First-principles data

According to B3LYP-D4/C-PCM with 12 explicit outer waters, aqueous-phase [InCl3(H2O)3] (singlet octahedral complex) has a mean bond length from In to Cl of 2.504 Å, a mean bond length from In to water of 2.271 Å, a number of hydrogen bonds donated to the outer waters of 6 and a number of hydrogen bonds accepted from the outer waters of 6.